r2SCAN+rVV10 predicts that BiClO3Ti in C2/m has a principal component of the electric field gradient at the bismuth site of 27.2 ×10²¹ V/m², an EFG asymmetry parameter η at the Bi site of 0.20, a magnitude of C_Q(Bi) of 278 MHz, a highest ν_NQR(Bi) of 46.2 MHz, a principal component of the electric field gradient at the titanium site of -2.06 ×10²¹ V/m² and an EFG asymmetry parameter η at the Ti site of 0.28.

r2SCAN+rVV10 shifted to the HSE06 gap gives Ba2MgP2 in Ibam a calculated optical absorption onset relative to E_g of 0.06 eV, a direct-transition absorption onset at α = 10 × 10⁴ cm⁻¹ of 2.42 eV, a 589 nm absorption coefficient due to k-conserving transitions of 4.7 per μm and an ideal PCE at 0.5 μm absorber thickness (direct transitions only) of 29.4 %.

r2SCAN meta-GGA predicts that La2NiGa in P21/m (remark: metallic, and in good metals electrons carry most of the heat) has a B/G ratio of 3.30, a longitudinal sound velocity v_L of 3.45 km/s, a transverse wave speed c_T of 1.60 km/s, a mean sound velocity v_m of 1.81 km/s, a Debye temperature of 184 K and a theoretical minimum κ_L of 0.43 W m⁻¹ K⁻¹.

r2SCAN meta-GGA gives KSr2AtO6 in R-3 a magnitude of C_Q(O) of 8.48 MHz and a highest ν_NQR(O) of 2.54 MHz.

r2SCAN+rVV10 predicts that C10H16N10S2Zn in C2/c has an n-type DOS effective mass of 8.3 m_e, a conduction band effective density of states N_c at 300 K of 6e+20 cm^-3, a spacing of the two lowest CBs of 0.00 eV, a valence-band hole effective mass of 21 m_e, a m_dh* of 12 m_e and an effective density of states in the valence band at 300 K of 1e+21 cm^-3.

r2SCAN meta-GGA predicts that Sr3Ca in Imm2 has a volume per atom of 53.2 A^3/atom.

r2SCAN+U+rVV10 predicts that HgFe2Br8 in C2/m has a principal component of the electric field gradient at the iron site of -4.04 ×10²¹ V/m² and an EFG asymmetry parameter η at the Fe site of 0.60.

r2SCAN meta-GGA gives Pd6SiZn in I4/mmm an unscreened free-electron (Drude) plasma energy of 5.68 eV, a lowest of the three principal unscreened plasma energies of 5.63 eV, a plasmonic quality factor −ε_1/ε_2 at 633 nm of 0.45, a fraction of incident sunlight absorbed by an opaque specimen of 34 %, a T_lum (film thickness 10 nm) of 29 % and a bandwidth of hyperbolic dispersion of 0.00 eV.